LDA run on W2Mo2CrN5 (P3m1) finished: density of states within about 0.2 eV of the Fermi level = 0.641 states/eV per atom
PET-MAD-S 1.6 (machine-learned potential) run on monoclinic Al3P2As (C2/m, no. 12), ordered, space group Immm finished: volume = 16.9 Å³ per atom
MACE-MPA-0 (machine-learned potential) run on tetragonal Zr5Au3 (P4/mmm, no. 123) finished: volume = 20.9 Å³ per atom
TASK run on RbHgTlCl6 (P312), on the lattice of CsHgTlCl6 (remark: doubtful) finished: hole mass (harmonic mean over directions) = 6.317 m_e